DFT (r2SCAN) predicts that Cu8Ga7NbO16 [P1, #1] has a ΔE_f of -1.35 eV atom⁻¹.
r2SCAN+rVV10, without spin-orbit coupling, averaged at 300 K, over all directions predicts that BaSr2Y2Cu2PtO10 [Cm, #8] has an average hole effective mass of 5.83 mₑ.
DFT (r2SCAN) predicts that strontium orthoborate [Pnnm, #58] has a ΔE_f of -3.04 eV atom⁻¹.
DFT (r2SCAN) predicts that CaPd5Ge2 [I4/mmm] has a D_calc of 9.17 g/cm³, an energy above the convex hull of competing phases of 176 meV atom⁻¹, a cohesive energy (E_coh) of 4.27 eV atom⁻¹ and a density of states at the Fermi level of 0.37 per eV per atom.
GW (G₀W₀@r2SCAN) predicts that calcium tungstate [I4_1/a, #88] (start: r²SCAN) has a calculated band gap E_g of 6.74 eV.
r2SCAN+rVV10 gives Hg6Tl [P4/mmm] a mean atomic volume of 27.0 A^3/atom.
r2SCAN+D4 gives Nb5S2 [I4/mmm, #139] a mean atomic volume of 17.2 A^3/atom.
the study of adsorption in BEEF-vdW (on RPBE's structures) gives the Zr6AuIn (211) surface [Pm-3, #200] a BEEF-vdW ensemble uncertainty in the H adsorption energy of 0.08 eV.
DFT (r2SCAN) predicts that a neutral Ga vacancy in Ba3Au4Ga4 [Immm] has a total magnetic moment difference (cell with one vacancy minus perfect cell) of 0.00 Bohr magnetons.
G0W0 with spin-orbit coupling predicts that hafnium silicate [I4_1/amd, #141] has a calculated band gap E_g of 8.25 eV. Measurements on HfSiO4 (amorphous) find a band gap of 6.0 eV.
r2SCAN+rVV10 gives PrSF [P4/nmm, #129] a ΔE_f of -3.40 eV atom⁻¹.
DFT (r2SCAN) predicts that the (101) surface of Tb2MgIr2 [C2/c] has a work function Φ of 3.67 eV.
DFT (LDA) gives zinc-blende beryllium polonide (compare: elements) a LDA equilibrium volume of 23.97 A^3/atom and an energy of formation ΔE_f (DFT-LDA) of -0.022 eV atom⁻¹.
DFT (r2SCAN) predicts that a dilute Cu solute in FeCo7 [Fm-3m] has a ΔH_sol(Cu) of 0.30 eV, an E_sol(Cu) at the solubility limit of 0.30 eV, a relaxation volume of the Cu solute of -0.4 Å³ and a heat of solution at saturation minus that from the element of 0.00 eV.
HSE06, as a correction to r2SCAN+rVV10 gives the HgBe2Se3 (010) surface [Fdd2, #43] a HSE06 ionization potential of 6.13 eV and an EA (HSE06) of 3.58 eV.
r2SCAN+rVV10 predicts that Y4SiS3 [I4/mmm, #139] has a shear modulus μ of 61 GPa and a Young's modulus E of 149 GPa.
r2SCAN+rVV10 gives Ag8Hg4Ge3NbTe8S8 [C2, #5] a maximum atomic magnetic moment μ_max of 0.41 Bohr magnetons, a magnetization of 0.00 T and a magnetic energy difference ΔE = E_other − E_FM (lowest-energy other order) of -41 meV per magnetic atom.
DFT (r2SCAN) predicts that Zn2SnO4 [P4122] has a hydrogenic donor ionization energy E_D of 32.5 meV, a hydrogenic donor radius of 20.0 Å and a static relative permittivity ε_r screening a point charge of 11.0.
DFT (r2SCAN) predicts that the LaNi4Pt (010) surface [Cmmm, #65] (remark: on the LaPt side of (010), with the saddle 0.79 eV below the gas) has a DFT-r2SCAN reaction barrier for H2O dissociation starting from the free molecule and clean surface of 0.00 eV.
RPA on RPBE's orbitals, for r2SCAN+rVV10's lowest face predicts that CrB-type vanadium monoboride [Cmcm, #63] has a surface energy in the random phase approximation of 3.65 J m-2.
r2SCAN, from the Fermi surface gives SrCu2Al3 [P6/mmm, #191] a directionally averaged Drude plasma energy of 5.31 eV.
DFT (r2SCAN) gives Zr3Pd4Bi4 [I-42m] a ΔE_f of -0.60 eV atom⁻¹.
r2SCAN+rVV10 gives Hg8Cd15NbSe16S8 [P1] a shear modulus μ of 13 GPa and a Young's modulus E of 36 GPa.
r2SCAN+rVV10 predicts that ScAlCO [R-3m, #166] has an interband spacing to the next-higher band at the electron band edge of 0.66 eV, a closest approach in energy of the top valence band to the next lower band around the VBM of 0.00 eV, a hole effective mass in the lightest direction of 0.38 mₑ, a highest hole effective mass in any crystal direction of 37.49 mₑ, an energy separation between the VBM and the opposite-spin valence band edge of 0.00 eV and a vertical energy spacing from the valence band edge to the next band below of 0.00 eV.